Computed values

With MACE-MPA-0 (machine-learned potential), we obtain for CaCuOSe (space group Pmmm) (remark: without LO-TO splitting) a highest-frequency Γ mode without LO–TO splitting of 364 cm^-1.

Calculations on VSnS2Se2 (space group P3m1) (-0.8% biaxial strain in the (0001) plane) with LDA yield a DOS within ~0.2 eV of E_F of 0.393 states/eV per atom, a near-E_F spin polarization of 54.49 %, a largest local magnetic moment (spin contribution) of 1.047 Bohr magnetons, a total energy per atom referenced to zero strain of 0.895 meV per atom and an average in-plane normal stress (+ tensile, − compressive) of -0.997 GPa.

Calculations on Hf7Si8Zr (space group Cmmm) with PBEsol yield an atomic volume of 17 Å³ per atom.

With PBEsol, we obtain for Ga7P4As3 (space group Cm) a density of 4.694 g/cm³, an average nearest-neighbor distance ⟨d_NN⟩ of 2.374 Å, a lattice parameter a of 17.04 Å, a lattice parameter b of 3.914 Å, a unit cell dimension c of 9.573 Å and an angle between the a and c axes of the conventional cell of 112.0 degrees.

With PBE, we obtain for FePt2Ni (space group P4/mmm) an atomic volume of 14 Å³ per atom.

With MACE-MPA-0 (machine-learned potential), we obtain for CuFeHf2O6 (space group R3) a VRH shear modulus G of 44.00 GPa, an isotropic Young's modulus in the Voigt–Reuss–Hill (VRH) scheme of 120.2 GPa, a single-crystal elastic constant C11 of 258.0 GPa, a single-crystal elastic constant C12 of 144.7 GPa, a single-crystal elastic constant C13 of 93.46 GPa and a single-crystal elastic constant C33 of 195.8 GPa.

With LDA, we obtain for 3R graphite (carbon) (R-3m starting geometry (form 1)) a bulk modulus B of 161 GPa. Experimentally, C (diamond, Fd-3m) has a bulk modulus of 442 GPa (isothermal).

Calculations on Al6VY (space group Cmmm) (80% unlike-species pairs, Amm2 ordering) with PBEsol yield a DOS within ~0.4 eV of E_F of 0.394 states/eV per atom and a configurational energy (I4mm ordering taken as zero) of 23.04 meV per atom.

With HSE06+D3(BJ)-ATM, we obtain for AlN5Sc4 (space group I4/mmm) a theoretical direct gap E_g,dir of 1.107 eV.

Calculations on HfZr2N3 (space group P-3m1) (+0.75% uniaxial strain along [0001]) with PBEsol yield a DOS within ~0.2 eV of E_F of 0.309 states/eV per atom.

Calculations on TiO2 (titanium dioxide) (space group P4_2/nmc) with PBE (remark: without LO-TO splitting) yield a highest-frequency Γ mode without LO–TO splitting of 633 cm^-1. In the lab, TiO2 (rutile, P42/mnm) shows a highest zone-centre phonon of 826 cm⁻¹ (single crystal, B2g mode).

With HSE06@PBE, we obtain for Ca2SnS4 (space group Ama2) a theoretical E_g of 3.4 eV. Experiment gives Ca2SnS4 (orthorhombic) a band gap of 2.32 eV.

With rigid-ion Morse (force field), we obtain for MgO4Zn3 (space group R3m) (under uniaxial strain of -2% in the [1-100] direction) a total energy per atom referenced to zero strain of 1.313 meV per atom and a uniaxial tensile stress (negative in compression) of -1.678 GPa.

With WC, we obtain for CuIn (space group Pm-3m) (on the lattice of AgIn) a DOS within ~0.2 eV of E_F of 0.450 states/eV per atom and an average electron speed at the Fermi level of 10.99 10⁵ m/s.

With PBEsol, we obtain for Tl3AsS3 (space group R3m) (+6.75% shear strain between [0001] and [11-20]) (remark: doubtful) a static dielectric constant κ of 26.

With PBEsol, we obtain for HfO4Sn (space group P-4m2) a density of 8.919 g/cm³, an average nearest-neighbor distance ⟨d_NN⟩ of 2.043 Å, a lattice parameter a of 3.564 Å, a unit cell dimension c of 5.295 Å and a mean distance d_avg of the 4 nearest atoms from the Sn site of 2.047 Å.